Simulation summary

| Formula | Space group | Functional | Pd NQCC (absolute value) [MHz] | Position of the highest-frequency peak in the palladium NQR spectrum [MHz] | zz component of the In electric-field-gradient tensor in its principal axis system [×10²¹ V/m²] | In-site field-gradient asymmetry parameter | In NQCC (absolute value) [MHz] | Position of the highest-frequency peak in the indium NQR spectrum [MHz] |
|---|---|---|---|---|---|---|---|---|
| Ti2PdIn | #123 | r²SCAN | 96.0 | 28.8 | -12.9 | 0.00 | 241 | 40.2 |